## β-Si3N4 [P63/m], Sc on Si's site, charge -1, no free-carrier scattering, 1e20 defects/cm³, averaged over directions
r2SCAN + T-matrix and Boltzmann transport results
remark: this method missed its lab check on dopants that give free carriers; the defect's scattering is probably a little low; this method makes the pure crystal's conductivity far too high
lattice thermal conductivity at room temperature with defect scattering from force-constant changes only: 89.9 W/mK

## a free-standing (011) film of 8 cation layers cut from polar orthorhombic (Pca21) HfO2, polar axis c, with 1 × (O²⁻ added on the positive face and O²⁻ taken off on the negative face) per 37 Å² cell
PBEsol on r2SCAN+rVV10 geometries results
remark: not checked against measurements
relative energy of the parent bulk polymorph, referenced to bulk monoclinic P21/c: 60.0 meV per cation

## B- and P-doped silica glass with B:P:Si = 3:2:14 (simulated as Si28B6P4O75), one Ne atom, at the diffusion bottleneck of one supercell, ring containing 4 Si, 1 B, 2 P and 7 O, centred 2.02 Å from the nearest atom of the undistorted network, closest approach Ne···O 2.41 Å
r2SCAN+rVV10 results
remark: not checked against measurements; the glass is a bond-switching model; the top is approximate, as no saddle converged
Ea for permeation (highest transition state on the easiest route through the glass vs. the free gas): 0.48 eV
Ea for diffusion (highest transition state on the easiest route through the glass vs. the most stable site): 0.63 eV
ZPE correction to the permeation barrier: 0.03 eV

## scandium–tellurium neutral-atom pair in isolation, lowest-energy spin-unrestricted solution found
scalar-relativistic Hartree-Fock results
remark: unlike r2SCAN's
2M_S at R = 1.4 Å: 3

## all-amorphous SiO2-on-InGaZnO4 stack, O vacancy with added F (charge +1; 2.1 Å into the amorphous SiO2 from the interface; nearest its centre are F at 0.0 Å, Si at 1.6 Å and O at 2.6 Å) in a stack
PBEsol on HSE06 geometries results
remark: atoms' shifts narrowly missed their lab check; one small model of the interface; includes a wider rearrangement of the stack; atoms move off their sites
defect-induced initial-state O 1s core-level shift for one atom 3.2 Å from the defect center: 0.40 eV
defect-induced initial-state Si 2p binding-energy shift for one atom 3.3 Å from the defect center (lower-valued of 2 site types at that distance): 0.17 eV
initial-state Si 2p core-level shift (CLS) in binding energy due to the defect for a single atom at 3.3 Å from its centre (higher in value of 2 inequivalent sites there): 0.54 eV
defect-induced initial-state O 1s binding-energy shift for one atom 3.4 Å from the defect center (lower-valued of 2 site types at that distance): 0.14 eV
initial-state O 1s core-level shift (CLS) in binding energy due to the defect for a single atom at 3.4 Å from its centre (higher in value of 2 inequivalent sites there): 0.34 eV
defect-induced initial-state O 1s core-level shift for one atom 3.6 Å from the defect center: 0.22 eV

## Si-doped polar orthorhombic (Pca2_1) ZrO2 with Si on 3.12% of the cation sites and uncompensated vacancies on 1.56% of the O sites, zero external stress, single Zr31SiO63 SQS cell, concerted ferroelectric switching by O migration across the cation layers via Pbcm
r2SCAN results
remark: the same calculation in r2SCAN+rVV10 missed its lab check; real films switch at far lower fields
ideal coercive field from the steepest point of the switching energy profile, forward: 16.7 MV/cm
homogeneous-switching coercive field from the path's steepest slope, backward: 16.5 MV/cm

## methylated amorphous SiO2 (a model of SiOCH), with 2.8 Si-CH3 and 1.4 OH per nm², reaction O-H* + HfCp(NMe2)3 → O-Hf(C5H5)(NMe2)2* + HNMe2 (HfCp(NMe2)3 = (cyclopentadienyl)tris(dimethylamido)hafnium), 1.45 nm² cell, gas at 10 Pa
transition-state theory on ωB97M-V//r2SCAN+rVV10 results
remark: r2SCAN+rVV10 missed its lab check on sticking probabilities; one patch of a glass that a learned potential made; the slab may have a lower form
Arrhenius activation energy for reaction from the adsorbed state (250 °C): 0.14 eV
common logarithm of the forward reaction rate coefficient (per second, from the adsorbed state) at 250 °C: 11.2
log10(k_rev/s⁻¹) at 250 °C: 1.2
log10 of the reactive sticking probability at 250 °C: -0.1

## the gas-phase dissociation NbCl4(SMe)⁻ → NbCl3(SMe) + Cl⁻
ωB97M-V//ωB97X-D3(BJ) results
remark: not checked against measurements
energy change on dissociation at 0 K: 2.46 eV